r2SCAN meta-GGA gives Cu6AlSn [Pmm2, #25] (remark: metallic, and in good metals electrons carry most of the heat) a Pugh's ratio B/G of 2.64, a longitudinal sound velocity of 4.97 km s⁻¹, a shear wave velocity of 2.49 km s⁻¹, an average speed of sound of 2.80 km s⁻¹, a Debye temperature of 353 K and a minimum lattice thermal conductivity of 1.0 W/(m K).
r2SCAN meta-GGA gives Zn2P2O7 (zinc diphosphate) [C2, #5] an avg. Bader vol. (Zn) of 11.2 Å^3, an avg. Bader vol. (P) of 2.8 Å^3 and an avg. Bader vol. (O) of 17.0 Å^3.